Computed values

Ba2TiSnO6 (space group #38), neutral interstitial copper atom, 30-atom supercell; r²SCAN; max. displacement of host atoms 0.459 Å
Pb2Cd2SnSe5 (space group C2/m), neutral H interstitial, 30-atom cell; r²SCAN; max. displacement of host atoms 0.352 Å
CsRhSe2 (space group #164), neutral rhodium interstitial, 36-atom supercell; r²SCAN; max. displacement of host atoms 0.742 Å
CsLaIn2Br6 (space group R3), neutral Li interstitial, 40-atom cell; PBEsol; max. displacement of host atoms 1.043 Å
K2MnSe2 (space group #72), neutral interstitial hydrogen atom, 30-atom supercell; PBEsol (remark: not the ground state); max. displacement of host atoms 0.396 Å
Ca6MoO8 (space group Fm-3m), neutral Mo interstitial, 30-atom cell; PBEsol; max. displacement of host atoms 3.218 Å
InGaAl2P4 (space group #82), neutral indium interstitial, 32-atom supercell; r²SCAN; max. displacement of host atoms 0.282 Å
Ac2NOCl (space group #156), neutral nitrogen interstitial, 30-atom supercell; r²SCAN; max. displacement of host atoms 1.231 Å